Q: What does DFT-PBEsol give for a Hf-on-Zr substitution (Hf_Zr) in hexagonal ZrN (space group P63/mmc) (25% Hf)?
A: The density of states within about 0.4 eV of the Fermi level is 0.277 states/eV per atom.

Task: estimate the DFT-PBEsol result for a neutral interstitial H atom (H_i) in trigonal WN (space group P3m1) (36-atom cell).
Answer: density of states within about 0.4 eV of the Fermi level 0.601 states/eV per atom

Q: What does DFT-PBEsol give for Ga substituting for Fe in FeCoSi4 (space group R-3m) (1 in 4)?
A: The density of states within about 0.4 eV of the Fermi level is 0.419 states/eV per atom.

Task: estimate the DFT-PBE result for Sc substituting for Lu in LuAu2In (space group Fm-3m) (12.5% Sc).
Answer: density of states within about 0.4 eV of the Fermi level 0.377 states/eV per atom

Task: estimate the DFT-PBE result for Hf substituting for Ca in C15 CaPt2 (space group Fd-3m) (1 in 8).
Answer: density of states within about 0.4 eV of the Fermi level 0.628 states/eV per atom

Q: What does DFT-r2SCAN give for a neutral vacancy on the Ru sublattice (V_Ru) in tetragonal BaRuNiAs2 (space group I-4m2) (25-atom cell)?
A: The density of states within about 0.4 eV of the Fermi level is 0.653 states/eV per atom.

Task: estimate the DFT-PBEsol result for hexagonal SrPtSb (space group P-6m2) (under +0.75% of biaxial strain in the (0001) plane (on the ordered crystal's own axes)).
Answer: density of states within about 0.4 eV of the Fermi level 0.477 states/eV per atom

Task: estimate the DFT-PBE result for trigonal Zr2TiN3 (space group P-3m1).
Answer: density of states within about 0.4 eV of the Fermi level 0.343 states/eV per atom

Task: estimate the r2SCAN+SOC result for a neutral vacancy on the Si sublattice (V_Si) in hexagonal ThSi (space group P63/mmc) (32-atom cell).
Answer: density of states within about 0.4 eV of the Fermi level 0.440 states/eV per atom

Q: What does DFT-PBE give for W substituting for Mo (site 2 of 2) in MoN (space group P63/mmc) (1 in 16)?
A: The density of states within about 0.4 eV of the Fermi level is 0.442 states/eV per atom.

Q: What does DFT-PBEsol give for N substituting for Si (next to 1 C) in Si7C (space group P-43m) (1 in 28)?
A: The density of states within about 0.4 eV of the Fermi level is 0.143 states/eV per atom.

Q: What does DFT-PBEsol give for As substituting for Ge (next to 2 Ge and 2 Sn) in Ge3Sn (space group C2/m) (1 in 24)?
A: The density of states within about 0.4 eV of the Fermi level is 0.180 states/eV per atom.

Task: estimate the PW91 result for orthorhombic MoGe2.
Answer: density of states within about 0.4 eV of the Fermi level 0.143 states/eV per atom

Task: estimate the DFT-PBEsol result for a neutral vacancy on the N sublattice (V_N) (site 3 of 4) in orthorhombic Hf3Nb5N8 (space group Pmm2) (32-atom cell).
Answer: density of states within about 0.4 eV of the Fermi level 0.335 states/eV per atom

Task: estimate the DFT-PBEsol result for an Ag-on-Pt substitution (Ag_Pt) in orthorhombic PtSi (25% Ag).
Answer: density of states within about 0.4 eV of the Fermi level 0.311 states/eV per atom

Task: estimate the PBE+D3(BJ) result for a neutral Zr vacancy in ZrTe2 (space group P-3m1) (27-atom cell).
Answer: density of states within about 0.4 eV of the Fermi level 0.366 states/eV per atom

Q: What does DFT-PBE give for a Sn-on-In substitution (Sn_In) in rhombohedral InGaAsSb (space group R3m) (1 in 7) (remark: doubtful)?
A: The density of states within about 0.4 eV of the Fermi level is 0.142 states/eV per atom.

Q: What does DFT-PBE give for Ti (space group Fm-3m)?
A: The density of states within about 0.4 eV of the Fermi level is 1.703 states/eV per atom.

Q: What does rVV10 give for a neutral Te interstitial in Hf4TaS6Te4 (space group P-3m1) (45-atom cell)?
A: The density of states within about 0.4 eV of the Fermi level is 0.444 states/eV per atom.

Q: What does PBE+D3(BJ) give for a Sb-on-S substitution (Sb_S) in tetragonal ordered CuS0.5Te0.5 (space group P4mm) (12.5% Sb)?
A: The density of states within about 0.4 eV of the Fermi level is 0.500 states/eV per atom.

Q: What does DFT-r2SCAN give for a Bi-on-Si substitution (Bi_Si) (next to 4 Mo, 2 Si and 4 W) in monoclinic W2Mo3Si3 (space group C2/c) (1 in 12)?
A: The density of states within about 0.4 eV of the Fermi level is 0.579 states/eV per atom.

Q: What does DFT-r2SCAN give for a P-on-C substitution (P_C) (site 3 of 5) in trigonal TaSi4C5 (space group P3m1) (1 in 20)?
A: The density of states within about 0.4 eV of the Fermi level is 0.155 states/eV per atom.

Task: estimate the DFT (LDA) result for a Cd-on-Ga substitution (Cd_Ga) in hexagonal Ti2GaAs3 (space group P-6m2) (1 in 4).
Answer: density of states within about 0.4 eV of the Fermi level 0.524 states/eV per atom

Q: What does DFT-PBE give for orthorhombic TiMoWReS8 (space group Pmm2)?
A: The density of states within about 0.4 eV of the Fermi level is 0.414 states/eV per atom.

Task: estimate the DFT-PBEsol result for orthorhombic ordered Zr0.5Ti0.5Si (space group Pmn21).
Answer: density of states within about 0.4 eV of the Fermi level 0.369 states/eV per atom

Task: estimate the DFT-r2SCAN result for a Cl-on-Te substitution (Cl_Te) in tetragonal ordered CdSe0.75Te0.25 (space group P4/mmm) (1 in 4).
Answer: density of states within about 0.4 eV of the Fermi level 0.065 states/eV per atom

Q: What does PW91 give for a neutral vacancy on the Ni sublattice (V_Ni) (site 1 of 2) in orthorhombic CoNi3Si8 (space group Pmmm) (24-atom cell)?
A: The density of states within about 0.4 eV of the Fermi level is 0.287 states/eV per atom.

Q: What does DFT-PBE give for a neutral vacancy on the Si sublattice (V_Si) in rhombohedral Li2Si (space group R-3m) (24-atom cell)?
A: The density of states within about 0.4 eV of the Fermi level is 0.258 states/eV per atom.

Task: estimate the DFT-r2SCAN result for a Ti-on-Hf substitution (Ti_Hf) in trigonal HfMoCN (space group P3m1) (1 in 9).
Answer: density of states within about 0.4 eV of the Fermi level 0.378 states/eV per atom

Task: estimate the DFT-PBEsol result for A15 V3Ir.
Answer: density of states within about 0.4 eV of the Fermi level 0.813 states/eV per atom

Task: estimate the DFT-PBEsol result for cubic CoAl3 (space group Pm-3m).
Answer: density of states within about 0.4 eV of the Fermi level 0.398 states/eV per atom

Q: What does DFT-r2SCAN give for Nb3CN2 (space group P-6m2)?
A: The density of states within about 0.4 eV of the Fermi level is 0.378 states/eV per atom.